Simulation summary

RbBa2PCl2 in P-6m2; PET-OMAD-S (machine-learned potential); cell volume per atom: 34.5 Å³ per atom
vanadium hafnium molybdenum oxide V₂HfMoO₈ in No. 65, Ni_V, 1 in every 4 substituted; r²SCAN; electronic density of states near the Fermi level (within about 0.4 eV): 0.324 states/eV per atom; electron spin polarization in an energy window around EF: 88.67 %; net spin magnetisation per cell: 7.017 Bohr magnetons; maximum spin magnetic moment on a single atom: 1.625 Bohr magnetons
calcium zinc antimonide CaZn₂Sb₂ in No. 164, (101̄1) surface plane, film thickness 3.5 Å; GGA-PBE; IP: 4.30 eV
CrIBr₂, 2D slab; SevenNet-l3i5 (machine-learned potential); formation enthalpy: -0.79 eV/atom
RuSeTe in No. 31; PET-OMAD-S (machine-learned potential); softest optical mode frequency at q = 0 (negative if unstable): 102.2 cm⁻¹
B2 YRh, neutral Rh_Y, 32-atom simulation cell; r²SCAN; electronic density of states near the Fermi level (within about 0.4 eV): 0.492 states/eV per atom
rhodochrosite (MnCO₃); B3LYP; computed largest gap near EF: 5.285 eV; computed energy of the lowest unoccupied state relative to the highest occupied state: 5.285 eV; maximum spin magnetic moment on a single atom: 4.279 Bohr magnetons; vs expt.: ordered moment = 5 μB (calcite, for Mn)
diamond cubic Si in No. 227, (111) surface plane, 12.6 Å film with H-terminated surfaces; SCAN; electron affinity (EA): 3.72 eV
CuPt-ordered InGaAs2 in R3m, (11-20) surface, 8.4 Å film; GGA-PBE; IP: 4.95 eV
rubidium gold oxide RbAuO in No. 139, (110) surface plane, film thickness 7.0 Å; HSE06@PBE; electron affinity (EA): 1.46 eV
hafnium zirconium carbide Hf₂ZrC₃ in No. 71; optB88-vdW; electronic density of states near the Fermi level (within about 0.2 eV): 0.142 states/eV per atom
yttrium scandium aluminum nitride Y₂ScAlN₄ in No. 166, (112̄0) surface plane, film thickness 8.2 Å; GGA-PBE; IP: 3.01 eV
ordered Zr₀.₅Hf₀.₅N in No. 123, (110) surface plane, film thickness 9.1 Å; r²SCAN; work function: 2.02 eV
yttrium scandium indium nitride YSc₃InN₅ in No. 44, (010) surface plane, film thickness 9.2 Å; r²SCAN (remark: doubtful: it includes the strain energy of another functional's geometry); surface formation energy: 1.11 J m-2
ordered Hf₀.₂₅Ti₀.₇₅N in No. 221, neutral Oᵢ, supercell size: 32 atoms, reference: pure elements; DFT-LDA (remark: doubtful: it includes the strain energy of another functional's geometry); defect formation enthalpy ΔHf: 0.18 eV
Ag₄B₃C in No. 187; SevenNet-0 (machine-learned potential) (remark: doubtful: the cell and its end members may not have kept one structure); formation energy referenced to the P63/mmc phases of AgB and AgC: -37.40 meV per atom